First-principles data

Formula & Space group & Case & Functional & Remark & Result & experiment \\
\hline
NiAg2Al3 & P4/mmm & -0.75% biaxial strain in the (001) plane & DFT (PBE) & - & a 2.932 angstrom; c-axis lattice parameter 10.55 angstrom; theoretical density 6.511 g/cm^3; mean nearest-neighbour distance 2.665 angstrom; minimum distance from Al to its nearest neighbors 2.503 angstrom; maximum first-shell Al–neighbour separation r$_{max}$ 2.932 angstrom & - \\
tetragonal BaCaHf₂O₆ & P4/mmm, #123 & in the BaSrHf₂O₆ lattice & HSE06@PBE & - & calculated E$_{gap}$ 5.43 eV & - \\
D03 Fe$_{3}$Al & - & - & DFT (PBE) & - & atomic volume 11.8 Å3/atom & - \\
TaVO$_{5}$ & Pm & - & HSE06 hybrid DFT & - & calculated E$_{gap}$ 1.94 eV & - \\
Ge2Si3C3Sn2 & P3m1 & - & r2SCAN meta-GGA & doubtful: it includes the strain energy of another functional's geometry & ΔH$_{f}$ 0.35 eV/atom & - \\
ordered Ga$_{0.4}$Al$_{0.6}$Sb & I$\bar{4}$m2 & - & MACE-MPA-0 (machine-learned potential) & - & atomic volume 29.8 Å3/atom & - \\
Pt$_{3}$Ni$_{3}$GeSi$_{2}$ & I$\bar{4}$m2 & under biaxial strain of +1.5% in the (001) plane & DFT (PBEsol) & - & out-of-plane strain ε$_{⊥}$ for the (001) orientation -2.045 % & - \\
WGeSi & Cm & - & DFT (PBEsol) & - & electronic density of states near the Fermi level (within about 0.4 eV) 0.200 states/eV per atom & - \\
ordered In$_{0.5}$Al$_{0.5}$N & R$\bar{3}$m & under biaxial strain of +1% in the (0001) plane & WC & - & elastic strain energy 3.006 meV per atom; average in-plane normal stress (+ tensile, − compressive) 4.824 GPa & - \\
ordered In$_{0.5}$Ga$_{0.5}$S & - & sheet, +1% in-plane biaxial strain & r2SCAN meta-GGA & doubtful & directionally averaged hole effective mass (harmonic mean) 2.966 mₑ & - \\
ordered W$_{0.5}$Mo$_{0.5}$S$_{2}$ & P$\bar{6}$m2 & +1.5% (0001) biaxial strain, out-of-plane dimension fixed & MACE-MPA-0+D3(BJ) (machine-learned potential) & - & elastic strain energy 8.344 meV per atom; average in-plane normal stress (+ tensile, − compressive) 4.791 GPa & - \\
La$_{2}$Co$_{2}$AlAs & P4mm & - & LAK & - & magnetization M 0.28 μB/atom & - \\
AlO$_{6}$Sc$_{2}$Ti & P4/mmm & - & DFT (PBE) & - & ΔH$_{f}$ -2.75 eV/atom & - \\
α-ZrSi & Pnma & - & PET-OMAD-S (machine-learned potential) & - & lowest zone-center optical phonon frequency (negative if imaginary) 144.9 cm^-1 & - \\
neighborite (NaMgF$_{3}$) & - & under biaxial strain of +1.5% in the (001) plane & r2SCAN meta-GGA & without LO-TO splitting & top zone-centre optical mode 489 cm^-1 & - \\
Zr$_{2}$FePt$_{3}$ & R$\bar{3}$m & - & optB86b-vdW & doubtful & electronic density of states near the Fermi level (within about 0.2 eV) 1.319 states/eV per atom & - \\
Co$_{2}$PtIrSi$_{4}$ & Pm & - & DFT (PBEsol) & - & ΔH$_{f}$ -0.70 eV/atom & - \\
ordered Cd$_{0.5}$Zn$_{0.5}$O & P3m1 & under biaxial strain of +1.5% in the (0001) plane & r2SCAN meta-GGA & - & elastic strain energy 2.597 meV per atom; average in-plane normal stress (+ tensile, − compressive) 2.008 GPa & - \\
W2Se3Te & P21/m & - & PBE+D3(BJ) & - & calculated E$_{gap}$ 0.69 eV & - \\
ordered Si$_{0.5}$Ge$_{0.25}$Sn$_{0.25}$ & R3m & uniaxial [1$\bar{1}$00] strain of +2.4% & PET-MAD-S 1.6 (machine-learned potential) & without LO-TO splitting & top zone-centre optical mode 386 cm^-1 & - \\
3R graphite (C) & - & under biaxial strain of +1% in the (0001) plane & r2SCAN+rVV10 & - & a 2.482 angstrom; c-axis lattice parameter 10.05 angstrom; theoretical density 2.232 g/cm^3; mean nearest-neighbour distance 1.433 angstrom; minimum distance from C to its nearest neighbors 1.433 angstrom; maximum first-shell C–neighbour separation r$_{max}$ 1.433 angstrom & unstrained C (graphite β, rhombohedral, R-3m): a = 2.461, c = 10.061 Å (hexagonal axes); unstrained C (phase not stated): density = 3.52 g/cm³ (single crystal, 298 K, listed as crystal) \\
CrMnZnAl9 & P-6m2 & - & DFT (PBE) & - & atomic volume 15.9 Å3/atom & - \\
LaPtAl$_{3}$ & I4mm & - & r2SCAN meta-GGA & - & atomic volume 20.4 Å3/atom & - \\
Ge$_{3}$C & P$\bar{4}$m2 & - & LDA+SOC & doubtful: it includes the strain energy of another functional's geometry & ΔH$_{f}$ 0.51 eV/atom & - \\